First-principles data

Compound  Symmetry  System  Functional  Remark  Result
O4SiZn2  I-42m  -  r2SCAN  signs depend on the cell's orientation  piezoelectric constant e14 0.42 C/m2; piezoelectric constant e36 0.56 C/m2
P2S7Zr  Fddd  -  r2SCAN+rVV10  -  root-mean-square displacement of zirconium atoms along a at 298 K 0.107 Å; RMS atomic displacement (Zr, b axis, 298 K) 0.099 Å; root mean square atomic displacement (Zr, ∥ c, 298 K) 0.088 Å; root-mean-square displacement of phosphorus atoms along a at 298 K 0.120 Å; RMS atomic displacement (P, b axis, 298 K) 0.106 Å; root mean square atomic displacement (P, ∥ c, 298 K) 0.088 Å
InO6RhSr3  R-3c  holes in the valence band  r2SCAN+SOC  -  600 K Seebeck coefficient when doped to 1e+18 carriers per cubic centimeter 790 μV/K; 600 K Seebeck coefficient when doped to 1e+19 carriers per cubic centimeter 592 μV/K; 600 K Seebeck coefficient when doped to 1e+20 carriers per cubic centimeter 394 μV/K; 600 K Seebeck coefficient when doped to 1e+21 carriers per cubic centimeter 193 μV/K
AgAsS3Zn  Cc  -  r2SCAN  -  mean vibrational wavenumber of the Ag sublattice 66 cm⁻¹; mean vibrational wavenumber of the Zn sublattice 138 cm⁻¹; mean vibrational wavenumber of the As sublattice 168 cm⁻¹; mean vibrational wavenumber of the S sublattice 244 cm⁻¹
Ga2GeSe  I-42d  -  r2SCAN  -  mean linear thermal expansivity at 1000 K 9.6 ppm/°C; mean linear thermal expansivity at 1300 K 9.6 ppm/°C
Sr3CuTa2O9  C2/m  -  r2SCAN  has imaginary modes  lowest phonon frequency ω_min (imaginary shown as negative) -127 cm⁻¹; high-frequency edge of the phonon DOS 879 cm⁻¹; frequency of the uppermost LO branch as q → 0 874 cm⁻¹
Zn2(SeO3)F2  Pnma  at 600 K  r2SCAN  -  lattice thermal conductivity along the a axis 1.7 W/m·K; lattice thermal conductivity κ_l in the b direction 2.6 W/m·K; lattice thermal conductivity along the c axis 1.6 W/m·K
CaCr2O7  P21  -  r2SCAN  -  high-frequency edge of the phonon DOS 1077 cm⁻¹; frequency of the uppermost LO branch as q → 0 1077 cm⁻¹; DOS-weighted average phonon frequency ω_av 409 cm⁻¹; Debye temp. (from avg. phonon frequency) 784 K; width of the largest phonon bandgap 242 cm⁻¹; ZPVE 76.0 meV/atom